DFT results

Crystal, Case, Theory, Remark, Energy of the transition state with respect to the separated reactants [eV], Activation barrier from the adsorbed state [eV], E(adsorbed products) − E(separated reactants) [eV], "Overall reaction energy, separated reactants to separated products [eV]"
bare Ru(0001), "reaction [C5H6O2]H* + Hf(MeCp)2Me(OMe) → [C5H6O2]Hf(MeCp)2(OMe)* + CH4 (Hf(MeCp)2Me(OMe) = methoxo(methyl)bis(methylcyclopentadienyl)hafnium) at a full inhibitor layer of acetylacetone (enol) (bound by Hacac → C5H7O2* + ½ H2; 2.5 per nm²), 1.57 nm² cell", r²SCAN+rVV10, not checked against measurements, 0.43, 1.44, -1.42, -1.24
amorphous SiO2 surface with an OH density of 4.1 nm⁻², "reaction Ru(dmbd)(CO)3 → Ru(dmbd)(CO)2* + CO (Ru(dmbd)(CO)3 = tricarbonyl(2,3-dimethylbutadiene)ruthenium) at a full inhibitor layer of acetic acid (bound by AcOH + OH* → C2H3O2* + H2O; 3.4 per nm²), less one molecule per cell,, 1.45 nm² cell", HSE06-D3(BJ)//r²SCAN+rVV10, not checked against measurements; one patch of a glass that a learned potential made; the slab has a lower form, 1.01, 1.77, 0.92, 1.12